Q: What does optB88-vdW//rev-vdW-DF2 give for the elementary step HCOOH(ad) → CHOH(ad) + O(ad) on acac-modified Ru(10-15) (ligand density 1.8 nm⁻²) (1.69 nm² cell, acac: acetylacetonate) (remark: the same calculation in rev-vdW-DF2 missed its lab check on clean surfaces' barriers; the barrier may be far too high, as the path may not begin at the reactant's lowest pose; the barrier may be too low, as DFT didn't follow the whole path; the clean surface was searched harder than the layer; the clean surface's value is doubtful; the clean surface's cell may differ in width)?
A: The energy of the transition state less that on the clean surface, both relative to the gas is -0.12 eV.